Simulation summary

Crystal; Case; Functional; Remark; Result
amorphous InGaZnO4; "Ga atom (bonded to 4 O; 2.88 Å from the defect) at interstitial H (charge +1; as a hydroxyl; nearest metals In at 2.3 Å, Ga at 2.4 Å, In at 2.5 Å, Ga at 2.6 Å and Ga at 2.9 Å)"; LAK on r2SCAN geometries; "such values missed their lab check; a learned potential made the glass"; ⁷¹Ga quadrupole coupling C_Q (eQV_zz/h) -13.0 MHz
Ga-Zn-O in the amorphous phase (Ga:Zn at. ratio 1:1); "Ga atom (bonded to 4 O; 3.44 Å from the defect) at interstitial H (charge -1; as H on metal; nearest metals Ga at 1.6 Å, Zn at 2.4 Å, Ga at 3.0 Å, Ga at 3.2 Å and Zn at 3.3 Å)"; LAK on r2SCAN geometries; "such values missed their lab check; a learned potential made the glass; usually not the lowest form at this charge"; ⁷¹Ga quadrupole coupling C_Q (eQV_zz/h) -13.7 MHz
Ga-Zn-O in the amorphous phase (Ga:Zn at. ratio 5:1); "Ga atom (bonded to 5 O; 3.35 Å from the defect) at an O vacancy (charge 0; the missing O was bonded to 3 Ga; nearest metals Ga at 1.4 Å, Ga at 1.5 Å, Ga at 2.1 Å, Ga at 3.2 Å and Ga at 3.3 Å)"; r2SCAN; "such values missed their lab check; a learned potential made the glass"; "⁷¹Ga quadrupole coupling C_Q (eQV_zz/h) 16.9 MHz; quadrupolar asymmetry 0.14"
In-Ga-O in the amorphous phase (In:Ga at. ratio 1:2); "Ga atom (bonded to 4 O; to 5 O without the defect; 2.26 Å from the defect) at an O vacancy (charge 0; the missing O was bonded to 4 Ga; nearest metals Ga at 1.8 Å, Ga at 2.1 Å, Ga at 2.3 Å, Ga at 2.3 Å and Ga at 3.2 Å)"; LAK on r2SCAN geometries; "such values missed their lab check; a learned potential made the glass"; ⁷¹Ga quadrupole coupling C_Q (eQV_zz/h) 18.0 MHz
amorphous 1:3:2 indium-gallium-zinc oxide; "Ga atom (bonded to 5 O; 2.44 Å from the defect) at an O vacancy holding two H (charge +2; as one H on metal and a hydroxyl; the missing O was bonded to 1 Ga and 3 Zn; nearest metals Ga at 1.7 Å, Zn at 2.1 Å, Zn at 2.2 Å, Zn at 2.7 Å and Ga at 3.0 Å)"; LAK on r2SCAN geometries; "such values missed their lab check; a learned potential made the glass; includes a lasting rearrangement of the glass"; ⁷¹Ga quadrupole coupling C_Q (eQV_zz/h) 17.7 MHz
amorphous In-Ga-Zn oxide (In:Ga:Zn = 2:3:1); "Ga atom (bonded to 5 O; to 4 O without the defect; 3.66 Å from the defect) at interstitial H (charge -1; as H on metal; nearest metals Ga at 1.6 Å, Zn at 1.7 Å, Ga at 2.5 Å, Ga at 3.0 Å and In at 3.0 Å)"; HSE06 on r2SCAN geometries; "such values missed their lab check; a learned potential made the glass; usually not the lowest form at this charge; includes a lasting rearrangement of the glass"; ⁷¹Ga quadrupole coupling C_Q (eQV_zz/h) 28.0 MHz
amorphous 1:2:1 indium-gallium-zinc oxide; "Ga atom (bonded to 4 O; 3.74 Å from the defect) at interstitial H (charge -1; as H on metal; nearest metals Zn at 1.6 Å, Ga at 1.8 Å, In at 3.1 Å, Ga at 3.2 Å and Ga at 3.2 Å)"; r2SCAN; "such values missed their lab check; a learned potential made the glass; usually not the lowest form at this charge"; "⁷¹Ga quadrupole coupling C_Q (eQV_zz/h) -17.7 MHz; quadrupolar asymmetry 0.65"
amorphous Ga2O3; "Ga atom (with a share of the trapped electrons; neighbours O at 1.84, 1.94 and 1.95 Å; nearest metal Ga at 2.49 Å; 1.6 Å from the defect) at an O vacancy (charge 0; the missing O was bonded to 3 Ga; nearest metals Ga at 1.6 Å, Ga at 1.6 Å, Ga at 1.9 Å, Ga at 3.4 Å and Ga at 3.5 Å)"; LAK on r2SCAN geometries; "such values missed their lab check; a learned potential made the glass; the sign means little, as η is near 1"; "⁷¹Ga quadrupole coupling C_Q (eQV_zz/h) -25.2 MHz; quadrupolar asymmetry 0.89"
amorphous 2:1:1 indium-gallium-zinc oxide; "Ga atom (bonded to 5 O; 2.77 Å from the defect) at an O vacancy holding two H (charge 0; as two H on metals; the missing O was bonded to 2 Ga and 1 Zn; nearest metals Ga at 1.9 Å, Zn at 1.9 Å, Ga at 2.2 Å, Ga at 2.8 Å and In at 3.6 Å)"; HSE06 on r2SCAN geometries; "such values missed their lab check; a learned potential made the glass; includes a lasting rearrangement of the glass; the sign means little, as η is near 1"; ⁷¹Ga quadrupole coupling C_Q (eQV_zz/h) 8.1 MHz
amorphous 1:1:4 indium-gallium-zinc oxide; "Ga atom (neighbours O at 1.83, 1.85 and 1.87 Å; H at 1.61 Å; nearest metal Zn at 2.87 Å; 1.61 Å from the defect) at an O vacancy holding two H (charge 0; as two H on metals; the missing O was bonded to 2 Ga and 1 Zn; nearest metals Zn at 1.9 Å, Ga at 1.9 Å, Ga at 2.1 Å, Ga at 3.0 Å and Ga at 3.1 Å)"; LAK on r2SCAN geometries; "such values missed their lab check; a learned potential made the glass; includes a lasting rearrangement of the glass"; "⁷¹Ga quadrupole coupling C_Q (eQV_zz/h) -13.5 MHz; quadrupolar asymmetry 0.42"
Ga-Zn-O in the amorphous phase (Ga:Zn at. ratio 2:1); "Ga atom (bonded to 4 O; 3.53 Å from the defect) at an O vacancy holding one H (charge +1; as H on metal; the missing O was bonded to 3 Ga; nearest metals Ga at 1.8 Å, Ga at 2.0 Å, Ga at 2.3 Å, Zn at 3.2 Å and Ga at 3.3 Å)"; HSE06 on r2SCAN geometries; "such values missed their lab check; a learned potential made the glass"; ⁷¹Ga quadrupole coupling C_Q (eQV_zz/h) 23.8 MHz
amorphous In-Ga-Zn oxide (In:Ga:Zn = 2:1:3); "Ga atom (bonded to 5 O; to 4 O without the defect; 3.83 Å from the defect) at an O vacancy holding one H (charge -1; as H on metal; the missing O was bonded to 2 In and 2 Zn; nearest metals Zn at 1.9 Å, In at 1.9 Å, Zn at 2.3 Å, In at 2.6 Å and Zn at 3.7 Å)"; LAK on r2SCAN geometries; "such values missed their lab check; a learned potential made the glass; it may ionize in a larger cell; metals trap two of the electrons, and in HSE06 such forms are almost never as stable as charge +1; the sign means little, as η is near 1"; ⁷¹Ga quadrupole coupling C_Q (eQV_zz/h) -9.3 MHz
amorphous In-Ga-Zn oxide (In:Ga:Zn = 1:1:2); "Ga atom (bonded to 4 O; 2.52 Å from the defect) at interstitial H (charge +1; as a hydroxyl; nearest metals Zn at 2.3 Å, Zn at 2.5 Å, Ga at 2.5 Å, In at 2.9 Å and Ga at 3.0 Å)"; LAK on r2SCAN geometries; "such values missed their lab check; a learned potential made the glass"; ⁷¹Ga quadrupole coupling C_Q (eQV_zz/h) -18.5 MHz
amorphous 5:1:6 indium-gallium-zinc oxide; "Ga atom (bonded to 5 O; 3.58 Å from the defect) at an O vacancy holding one H (charge -1; as H on metal; the missing O was bonded to 3 In; nearest metals In at 1.9 Å, In at 2.2 Å, In at 2.4 Å, In at 2.5 Å and Ga at 3.6 Å)"; r2SCAN; "such values missed their lab check; a learned potential made the glass; it may ionize in a larger cell; metals trap two of the electrons, and in HSE06 such forms are almost never as stable as charge +1; includes a lasting rearrangement of the glass"; "⁷¹Ga quadrupole coupling C_Q (eQV_zz/h) -25.4 MHz; quadrupolar asymmetry 0.30"
amorphous 3:2:1 indium-gallium-zinc oxide; "Ga atom (bonded to 4 O; 3.70 Å from the defect) at an O vacancy (charge 0; the missing O was bonded to 2 In and 2 Ga; nearest metals In at 1.9 Å, Ga at 2.2 Å, In at 2.3 Å, Ga at 2.4 Å and In at 2.9 Å)"; LAK on r2SCAN geometries; "such values missed their lab check; a learned potential made the glass"; ⁷¹Ga quadrupole coupling C_Q (eQV_zz/h) 23.7 MHz
amorphous In-Ga-Zn oxide (In:Ga:Zn = 1:3:6); Ga atom (bonded to 4 O at 1.82 to 1.89 Å), defect-free, quenched sample 1; r2SCAN with semicore states; "such values missed their lab check; a learned potential made the glass; the sign means little, as η is near 1"; ⁷¹Ga quadrupole coupling C_Q (eQV_zz/h) 24.6 MHz
amorphous 2:2:1 indium-gallium-zinc oxide; Ga atom (bonded to 4 O at 1.84 to 1.87 Å), pristine structure from quench run 4; HSE06 on r2SCAN geometries; "such values missed their lab check; a learned potential made the glass"; ⁷¹Ga quadrupole coupling C_Q (eQV_zz/h) -10.1 MHz
In-Ga-O in the amorphous phase (In:Ga at. ratio 1:1); "Ga atom (bonded to 4 O; 2.35 Å from the defect) at interstitial H (charge -1; as a hydroxyl; nearest metals Ga at 2.4 Å, Ga at 2.5 Å, In at 2.7 Å, In at 2.7 Å and Ga at 2.7 Å)"; HSE06 on r2SCAN geometries; "such values missed their lab check; a learned potential made the glass; metals trap two of the electrons, and in HSE06 such forms are almost never as stable as charge +1; includes a lasting rearrangement of the glass"; ⁷¹Ga quadrupole coupling C_Q (eQV_zz/h) 26.9 MHz